First-principles data

Calculations on interstitially incorporated Rh in amorphous ZrSiO4 (charge 0, mean over cells' lowest sites) with r²SCAN (remark: this method missed its lab check; a learned potential made the glass) yield a shortest Rh–X distance (X = any atom) of 2.07 angstrom.
With r²SCAN, we obtain for interstitially incorporated Rh in amorphous Zn2SiO4 (charge -1, mean over cells' lowest sites) (remark: this method missed its lab check; a learned potential made the glass) a shortest Rh–X distance (X = any atom) of 2.04 angstrom.
Calculations on an isolated Rh atom dissolved in a-SiOₓ of composition x = 1.75 (charge +3, mean over cells' lowest sites) with r²SCAN (remark: this method missed its lab check; the glass is a bond-switching model; charge or spin leaves the guest in some cells; an electronic state is unsure) yield a shortest Rh–X distance (X = any atom) of 2.17 angstrom.
With r²SCAN, we obtain for interstitially incorporated Rh in amorphous Na2Si2O5 (charge 0, mean over cells' lowest sites) (remark: this method missed its lab check; a learned potential made the glass) a shortest Rh–X distance (X = any atom) of 2.08 angstrom.